First-principles data

F$_6$H$_2$Ni (space group C2/c) was studied in r2SCAN+U, where its H–F nearest-neighbor distance equals 1.01 Å, its F–F nearest-neighbor distance equals 1.40 Å and its Ni–F nearest-neighbor distance equals 2.00 Å.
Within DFT (r2SCAN), V (space group Fddd) is found to have a V–V nearest-neighbor distance of 2.41 Å.
O$_{12}$Rb$_4$SrU$_3$ (space group Im$\bar{3}$m) was studied in DFT (r2SCAN), where its U–O nearest-neighbor distance equals 1.93 Å, its Sr–O nearest-neighbor distance equals 2.46 Å and its Rb–O nearest-neighbor distance equals 3.10 Å.
Within DFT (r2SCAN), FeHfRbS$_3$ (space group P$\bar{1}$) is found to have a Fe–S nearest-neighbor distance of 2.32 Å, a Hf–S nearest-neighbor distance of 2.53 Å and a Rb–S nearest-neighbor distance of 3.29 Å.
Sc$_3$Si$_5$ (space group P$\bar{6}$2m) was studied in DFT (r2SCAN), where its Si–Si nearest-neighbor distance equals 2.40 Å and its Sc–Si nearest-neighbor distance equals 2.80 Å.
Al$_2$I$_8$Zn (space group C2/m) was studied in r2SCAN+rVV10, where its Al–I nearest-neighbor distance equals 2.50 Å and its Zn–I nearest-neighbor distance equals 2.81 Å.
wolframite-type MnO$_4$Re (space group P2/c) was studied in r2SCAN+U, where its Re–O nearest-neighbor distance equals 1.80 Å and its Mn–O nearest-neighbor distance equals 2.12 Å.
Within DFT (r2SCAN), PtRh$_5$Y$_6$ (space group Cmmm) is found to have an Y–Rh nearest-neighbor distance of 2.94 Å and an Y–Pt nearest-neighbor distance of 2.97 Å.
Within r2SCAN+U+rVV10, Br$_5$NiTl$_2$ (space group I4mm) is found to have a Ni–Br nearest-neighbor distance of 2.41 Å and a Tl–Br nearest-neighbor distance of 3.42 Å.
Ba$_2$GaGe$_3$Pt$_4$ (space group P$\bar{4}$m2) was studied in DFT (r2SCAN), where its Pt–Ge nearest-neighbor distance equals 2.57 Å, its Pt–Ga nearest-neighbor distance equals 2.58 Å and its Ba–Ga nearest-neighbor distance equals 3.40 Å.
AcGa$_2$Ni (space group Cmmm) was studied in DFT (r2SCAN), where its Ni–Ni nearest-neighbor distance equals 2.47 Å, its Ni–Ga nearest-neighbor distance equals 2.49 Å and its Ac–Ga nearest-neighbor distance equals 3.30 Å.
Within DFT (r2SCAN), Rb2Np3ZrO12 (space group R-3m) is found to have a Np–O nearest-neighbor distance of 1.98 Å, a Zr–O nearest-neighbor distance of 2.09 Å and a Rb–O nearest-neighbor distance of 3.37 Å.
Within r2SCAN+rVV10, Ca$_3$PSb (space group R3c) is found to have a Ca–P nearest-neighbor distance of 2.77 Å and a Ca–Sb nearest-neighbor distance of 3.14 Å.
Mn2Ni9Ga (space group P4/mmm) was studied in DFT (r2SCAN), where its Ni–Ga nearest-neighbor distance equals 2.49 Å, its Ni–Ni nearest-neighbor distance equals 2.49 Å and its Mn–Ni nearest-neighbor distance equals 2.51 Å.
Ga$_4$GeRh$_5$ (space group P4/mmm) was studied in DFT (r2SCAN), where its Rh–Ga nearest-neighbor distance equals 2.59 Å and its Rh–Ge nearest-neighbor distance equals 2.63 Å.
ScZnGa2 (space group P4/mmm) was studied in DFT (r2SCAN), where its Sc–Ga nearest-neighbor distance equals 2.85 Å and its Zn–Ga nearest-neighbor distance equals 2.85 Å.